Relaxed structures from a DFT study of Nb at the coincidence interface of Cu(111) with Si-terminated 3C-SiC(111)

They can include metastable forms and reference structures, such as a clean host or a free molecule. Learned potentials proposed many of the starting structures, and made any amorphous part.

A periodic cell (C36Cu90NbSi36), relaxed in r2SCAN with the first 31 atoms held:
163
Lattice="8.8487 2.1895 0 -6.3205 6.5684 0 0 0 24.6907" pbc="T T T"
Si -6.311 6.565 21.035
Si -2.102 2.193 21.056
Si 0.854 2.906 21.062
Si 3.801 3.646 21.059
Si -4.214 4.379 21.062
Si -1.255 5.106 21.078
Si 1.691 5.828 21.056
Si -3.354 7.295 21.056
Si -0.404 8.031 21.062
C 4.23 1.941 21.624
C 2.111 4.128 21.624
C 5.064 4.869 21.624
C 1.278 1.195 21.674
C 7.186 2.686 21.674
C -0.829 3.401 21.689
C -2.945 5.589 21.689
C 0.008 6.327 21.689
C 2.941 7.057 21.674
Cu 1.317 2.078 23.549
Cu -1.25 2.238 23.498
Cu 6.401 2.279 23.549
Cu -0.014 4.308 23.487
Cu -2.566 4.429 23.487
Cu -3.741 6.535 23.498
Cu 1.226 6.544 23.498
Cu -6.311 6.565 23.499
Cu -1.185 6.579 23.487
Cu 3.686 6.581 23.549
Cu 3.895 2.175 23.578
Cu 2.481 4.3 23.578
Cu 5.029 4.463 23.578
Cu -0.012 1.455 0.89
Cu 2.558 1.461 0.907
Cu 5.1 1.456 0.899
Cu -1.28 3.65 0.871
Cu 1.255 3.619 0.899
Cu 3.802 3.647 0.92
Cu 6.317 3.663 0.906
Cu 0.019 5.814 0.871
Cu 2.53 5.818 0.907
Cu -5.038 5.858 0.889
Cu -2.503 5.856 0.871
Cu 5.05 5.866 0.899
Cu 1.287 8.009 0.889
Cu 1.27 0.74 2.944
Cu 0 2.915 2.95
Cu 7.594 2.906 2.944
Cu -3.775 5.123 2.948
Cu -1.25 5.108 2.934
Cu 0.026 7.288 2.949
Cu 2.557 7.301 2.944
Cu -2.525 2.924 2.953
Cu 2.542 2.916 2.973
Cu 5.074 2.919 2.972
Cu 1.279 5.098 2.953
Cu 3.804 5.111 2.972
Cu -2.504 7.303 2.952
Cu -1.261 2.169 4.986
Cu 1.271 2.194 5.019
Cu 3.812 2.191 5.03
Cu 6.338 2.178 5.018
Cu -2.514 4.38 5
Cu 0.016 4.374 5.002
Cu 2.547 4.372 5.03
Cu 5.068 4.378 5.029
Cu -6.303 6.568 5.003
Cu -3.785 6.589 4.986
Cu -1.241 6.568 5.001
Cu 1.306 6.565 4.987
Cu 3.819 6.571 5.017
Cu -1.254 3.613 7.032
Cu 0.053 5.845 7.033
Cu -2.534 5.86 7.031
Cu 0.006 1.449 7.052
Cu 5.082 1.449 7.094
Cu 2.541 1.48 7.075
Cu 1.274 3.646 7.095
Cu 3.812 3.645 7.115
Cu 6.322 3.63 7.075
Cu -5.038 5.85 7.051
Cu 2.57 5.829 7.074
Cu 5.079 5.844 7.095
Cu 1.296 8.019 7.052
Cu 1.289 0.721 9.108
Cu 0.046 2.865 9.148
Cu 7.606 2.926 9.109
Cu -3.83 5.111 9.146
Cu 0.051 7.344 9.147
Cu 2.539 7.293 9.108
Cu -2.55 2.864 9.152
Cu 2.548 2.935 9.193
Cu 5.06 2.907 9.193
Nb -1.246 5.107 9.162
Cu 1.349 5.097 9.152
Cu 3.829 5.098 9.193
Cu -2.534 7.358 9.151
Cu -6.303 6.566 11.127
Cu 6.347 2.15 11.233
Cu -1.31 2.173 11.187
Cu 1.246 2.199 11.232
Cu 1.328 6.517 11.185
Cu -3.754 6.631 11.185
Cu 3.841 6.593 11.229
Cu 0.036 4.328 11.314
Cu -2.559 4.39 11.313
Cu -1.21 6.606 11.312
Cu 3.798 2.2 11.373
Cu 2.564 4.383 11.372
Cu 5.073 4.361 11.375
Si 2.942 0.739 13.448
Si 6.749 4.356 13.448
Si 1.714 5.843 13.448
Si 0.848 2.94 13.455
Si 3.802 3.646 13.498
Si -4.182 4.368 13.456
Si -1.255 5.105 13.469
Si -6.311 6.565 13.453
Si -0.43 8.01 13.456
C 1.262 1.226 14.112
C 4.213 1.94 14.131
C 7.167 2.657 14.112
C -0.845 3.402 14.112
C 2.119 4.142 14.132
C 5.073 4.856 14.132
C -2.935 5.602 14.112
C 0.016 6.312 14.112
C 2.975 7.055 14.112
Si 1.269 1.22 16.003
Si 4.217 1.944 16.023
Si 7.169 2.666 16.003
Si -0.838 3.402 16.013
Si 2.12 4.137 16.023
Si 5.068 4.857 16.023
Si -2.938 5.597 16.012
Si 0.012 6.318 16.012
Si 2.966 7.052 16.003
C -0.418 1.698 16.629
C 2.533 2.431 16.643
C 5.488 3.155 16.643
C -2.52 3.893 16.641
C 0.428 4.616 16.641
C 3.383 5.353 16.643
C -4.625 6.085 16.629
C -1.672 6.808 16.641
C 1.277 7.535 16.629
Si -0.414 1.7 18.522
Si 2.536 2.428 18.535
Si 5.488 3.159 18.535
Si -2.521 3.893 18.539
Si 0.429 4.615 18.539
Si 3.379 5.35 18.535
Si -4.625 6.08 18.522
Si -1.673 6.809 18.539
Si 1.274 7.536 18.522
C 3.801 3.646 19.149
C -6.311 6.565 19.143
C -2.093 2.189 19.154
C 0.848 2.908 19.157
C -4.209 4.383 19.157
C -1.255 5.106 19.171
C 1.69 5.838 19.154
C -3.362 7.29 19.154
C -0.404 8.025 19.157

A periodic cell (C36Cu90NbSi36), relaxed in r2SCAN with the first 31 atoms held:
163
Lattice="8.8487 2.1895 0 -6.3205 6.5684 0 0 0 24.6907" pbc="T T T"
Si -6.311 6.565 21.035
Si -2.102 2.193 21.056
Si 0.854 2.906 21.062
Si 3.801 3.646 21.059
Si -4.214 4.379 21.062
Si -1.255 5.106 21.078
Si 1.691 5.828 21.056
Si -3.354 7.295 21.056
Si -0.404 8.031 21.062
C 4.23 1.941 21.624
C 2.111 4.128 21.624
C 5.064 4.869 21.624
C 1.278 1.195 21.674
C 7.186 2.686 21.674
C -0.829 3.401 21.689
C -2.945 5.589 21.689
C 0.008 6.327 21.689
C 2.941 7.057 21.674
Cu 1.317 2.078 23.549
Cu -1.25 2.238 23.498
Cu 6.401 2.279 23.549
Cu -0.014 4.308 23.487
Cu -2.566 4.429 23.487
Cu -3.741 6.535 23.498
Cu 1.226 6.544 23.498
Cu -6.311 6.565 23.499
Cu -1.185 6.579 23.487
Cu 3.686 6.581 23.549
Cu 3.895 2.175 23.578
Cu 2.481 4.3 23.578
Cu 5.029 4.463 23.578
Cu 0.001 1.454 0.895
Cu 2.566 1.461 0.905
Cu 5.109 1.459 0.901
Cu 1.267 3.62 0.898
Cu 3.812 3.65 0.915
Cu -1.269 3.654 0.87
Cu 6.33 3.666 0.904
Cu 0.028 5.816 0.871
Cu 2.538 5.816 0.899
Cu -5.035 5.859 0.89
Cu -2.493 5.859 0.874
Cu 5.065 5.871 0.892
Cu 1.295 8.016 0.897
Cu 0.021 2.92 2.946
Cu -3.763 5.133 2.941
Cu -1.232 5.116 2.94
Cu 2.563 7.292 2.943
Cu 1.296 0.737 2.954
Cu -2.501 2.933 2.95
Cu 2.565 2.919 2.963
Cu 5.094 2.922 2.969
Cu 7.613 2.92 2.955
Cu 1.296 5.102 2.952
Cu 3.834 5.12 2.953
Cu -2.482 7.304 2.959
Cu 0.043 7.294 2.955
Cu -1.229 2.196 4.999
Cu 1.309 2.193 4.997
Cu 3.846 2.197 5.028
Cu 6.369 2.188 5.021
Cu -2.499 4.403 4.993
Cu 0.042 4.382 5.002
Cu 2.595 4.384 4.99
Cu 5.105 4.388 5.018
Cu -6.279 6.553 4.983
Cu -3.744 6.587 5.015
Cu -1.212 6.574 5.029
Cu 1.31 6.557 5.015
Cu 3.837 6.576 5.006
Cu 0.05 1.434 7.011
Cu -1.243 3.674 7.039
Cu 1.357 3.662 7.029
Cu -4.997 5.842 7.048
Cu 2.587 1.482 7.084
Cu 5.125 1.47 7.101
Cu 3.872 3.657 7.096
Cu 6.379 3.661 7.079
Cu 0.06 5.821 7.098
Cu 2.597 5.832 7.068
Cu -2.476 5.867 7.085
Cu 5.1 5.855 7.073
Cu 1.319 8.005 7.056
Cu 1.383 0.701 9.111
Cu -2.538 2.922 9.147
Cu 7.623 2.86 9.099
Cu -3.715 5.113 9.134
Cu 2.62 7.311 9.104
Nb 0.075 2.912 9.153
Cu 2.668 2.942 9.187
Cu 5.144 2.932 9.193
Cu 3.84 5.121 9.17
Cu -1.242 5.157 9.176
Cu 1.352 5.154 9.166
Cu -2.441 7.34 9.167
Cu 0.067 7.279 9.156
Cu 0.052 0.027 11.119
Cu -1.325 2.141 11.212
Cu 6.368 2.131 11.24
Cu -3.713 6.628 11.187
Cu 1.393 6.564 11.207
Cu 3.913 6.617 11.205
Cu 1.332 2.186 11.29
Cu -2.456 4.407 11.264
Cu 0.052 4.414 11.317
Cu 2.596 4.399 11.328
Cu -1.183 6.572 11.297
Cu 3.85 2.2 11.372
Cu 5.093 4.385 11.37
Si 2.938 0.737 13.446
Si -1.265 5.112 13.441
Si 2.521 8.737 13.441
Si 0.828 2.937 13.499
Si 3.792 3.649 13.472
Si 6.733 4.349 13.454
Si -4.185 4.372 13.455
Si 1.692 5.837 13.454
Si -0.429 7.998 13.475
C 1.248 1.218 14.103
C 4.21 1.94 14.118
C 7.159 2.651 14.121
C -0.859 3.401 14.113
C 2.106 4.136 14.126
C 5.059 4.859 14.127
C -2.946 5.605 14.117
C 0.005 6.31 14.136
C 2.966 7.044 14.109
Si 1.259 1.216 16.005
Si 4.215 1.942 16.017
Si 7.163 2.662 16.008
Si -0.847 3.402 16.013
Si 2.11 4.134 16.025
Si 5.059 4.858 16.018
Si -2.946 5.598 16.008
Si 0.004 6.318 16.02
Si 2.958 7.048 16.003
C -0.425 1.697 16.63
C 2.527 2.427 16.636
C 5.481 3.156 16.64
C -2.529 3.893 16.639
C 0.421 4.613 16.645
C 3.375 5.349 16.642
C -4.633 6.082 16.628
C -1.681 6.808 16.645
C 1.272 7.532 16.637
Si -0.418 1.699 18.524
Si 2.533 2.426 18.534
Si 5.484 3.159 18.534
Si -2.525 3.892 18.537
Si 0.424 4.614 18.541
Si 3.374 5.348 18.535
Si -4.63 6.08 18.522
Si -1.677 6.809 18.539
Si 1.271 7.535 18.525
C 3.797 3.644 19.148
C -6.315 6.565 19.145
C -2.097 2.189 19.153
C 0.845 2.907 19.156
C -4.213 4.381 19.155
C -1.259 5.105 19.172
C 1.686 5.837 19.155
C -3.366 7.289 19.154
C -0.408 8.025 19.157
